First-principles data

| Compound | Space group | Case | Theory | Result |
|---|---|---|---|---|
| Fe2Co4SiGe3 | Pmm2 | - | MACE-MPA-0 (machine-learned potential) | transverse elastic wave velocity in the polycrystal 2.940 km/s; Debye temperature derived from elastic moduli 421.2 K |
| FeCo6Ge | P-6m2 | neutral H interstitial, 24-atom cell | PBEsol+DMFT | largest screened d-shell local moment in the paramagnetic phase 1.810 μB; largest instantaneous d-shell moment m_inst 2.411 μB |